DFT results

We ran r2SCAN on CaYPd4In2 (P-6m2) and found that its D(E) averaged from about 0.4 eV below to about 0.4 eV above EF is 0.473 states/eV per atom.
We ran PBEsol on V(Pd)^0 (next to 2 Ag, 8 Pd and 2 Pt) in AgPd6Pt (No. 123) (cell size N_atoms = 32) and found that its D(E) averaged from about 0.4 eV below to about 0.4 eV above EF is 1.476 states/eV per atom.
We ran PBEsol on W(Mo) in CuMoZr2 (No. 225) (1 out of 8) and found that its D(E) averaged from about 0.4 eV below to about 0.4 eV above EF is 0.718 states/eV per atom.
When V(Ga)^0 in SnGa2Y5 (No. 69) (cell size N_atoms = 32) is calculated with r2SCAN, the D(E) averaged from about 0.4 eV below to about 0.4 eV above EF is 0.935 states/eV per atom.
We ran GFN1-xTB (tight binding) on P(Ge) (site 2 of 5) in Ge7C (No. 25) (3.57% P doping) and found that its D(E) averaged from about 0.4 eV below to about 0.4 eV above EF is 0.117 states/eV per atom.
We ran r2SCAN on v(S)^0 (site 3 of 4) in VHf3S8 (No. 10) (cell size N_atoms = 24) and found that its D(E) averaged from about 0.4 eV below to about 0.4 eV above EF is 0.353 states/eV per atom, its spin polarization ratio near the Fermi energy is 49.41 %, its cell spin magnetic moment is 1.442 μB and its largest local magnetic moment (spin contribution) is 1.383 μB.
When BiAu2Pd2 (No. 127) is calculated with HSEsol, the D(E) averaged from about 0.4 eV below to about 0.4 eV above EF is 0.349 states/eV per atom.
When Ge substituting for In in Y4InSnC2 (P-6m2) (1 in 4) is calculated with HSE06, the D(E) averaged from about 0.4 eV below to about 0.4 eV above EF is 0.227 states/eV per atom.
We ran r2SCAN on Ga4MnTi (No. 123) and found that its D(E) averaged from about 0.4 eV below to about 0.4 eV above EF is 0.277 states/eV per atom.
We ran HSE06+D3(BJ) on Hf(i)^0 in NbHf2S3Te3 (No. 156) (cell size N_atoms = 36) and found that its D(E) averaged from about 0.4 eV below to about 0.4 eV above EF is 0.234 states/eV per atom.
When SnPd4Sr2Ge3 (No. 115) is calculated with PBEsol, the D(E) averaged from about 0.4 eV below to about 0.4 eV above EF is 0.498 states/eV per atom.
When Pd(Cu)^0 in CuPd2Ca2 (No. 71) (cell size N_atoms = 30) is calculated with optB88-vdW, the D(E) averaged from about 0.4 eV below to about 0.4 eV above EF is 0.379 states/eV per atom.
When N(i)^0 in Ga4Pd2PtBa (No. 166) (cell size N_atoms = 32) is calculated with r2SCAN+SOC, the D(E) averaged from about 0.4 eV below to about 0.4 eV above EF is 0.346 states/eV per atom.
We ran PBEsol on Au substituting for Pt in MgLaPtGe2 (I-4m2) (1 in 5) and found that its D(E) averaged from about 0.4 eV below to about 0.4 eV above EF is 0.248 states/eV per atom.
When Ta(Ti)^0 in TaTi2Si6 (No. 21) (cell size N_atoms = 36) is calculated with HSE06, the D(E) averaged from about 0.4 eV below to about 0.4 eV above EF is 0.220 states/eV per atom.
We ran r2SCAN+rVV10 on Ir3Mn (No. 194) (remark: not the ground state) and found that its D(E) averaged from about 0.4 eV below to about 0.4 eV above EF is 1.016 states/eV per atom, its spin polarization ratio near the Fermi energy is 47.25 % and its largest local magnetic moment (spin contribution) is 3.244 μB.